Task: estimate the r2SCAN + Kubo-Greenwood on PBEsol geometries result for randomly placed Ni atoms on Co sites in cobalt disilicide in No. 225 (concentration 17% on the cobalt sublattice, 5.8 per 100 sites overall, frozen ions, orientationally averaged) (remark: the extrapolation to zero broadening is over 20% unsure).
Answer: ρ_res 3.4 micro-ohm cm and residual electrical resistivity normalized by defect concentration 0.59 μΩ cm per % of sites